{"compound": "shorted parallel-plate capacitor made of (0001)-oriented WZ Al₀.₆₇Sc₀.₃₃N and (111)-oriented, titanium-terminated TiN electrodes", "system": "8 cation planes thick, ordered alloy with zigzag chains of the rarer cation, rock-salt TiN strained to fit the film, abrupt single-domain model, polarized from bottom to top, with one added N atom in the layer of cation plane 5 from the bottom, one per 55 Å², neutral cell", "method": "RPBE on r2SCAN+rVV10 geometries", "remark": "not checked against measurements; the electrode is strained by up to 5.6%", "raw formation energy of an added N atom with respect to N₂ at 0 K [eV]": 3.20}